When gaseous PH2F (name: fluorophosphine) is calculated with r²SCAN-D4//ωB97X-D3(BJ) (remark: not checked against measurements; the ion is at best metastable), the adiabatic electron affinity is -0.24 eV and the anion VDE is 0.89 eV. We ran HSE06 on r²SCAN geometries on a Zn atom (neighbours O at 1.89, 1.90 and 2.04 Å; nearest metal In at 2.83 Å; 1.87 Å from the defect) at an O vacancy (charge +1; the missing O was bonded to 1 In, 1 Ga and 1 Zn; nearest metals Zn at 1.9 Å, In at 2.1 Å, Ga at 2.1 Å, Ga at 3.1 Å and Zn at 3.7 Å) in amorphous InGaZnO4 with a low mass density of 4.75 g cm⁻³ (remark: a learned potential made the glass; this form is never the stable one in HSE06) and found that its integrated s spin density within the atom's PAW sphere is 0.017 electrons, its p contribution to the atom's net spin in its projector augmented-wave (PAW) sphere is 0.022 electrons and its d component of the site-projected spin magnetisation (PAW sphere) is 0.012 electrons.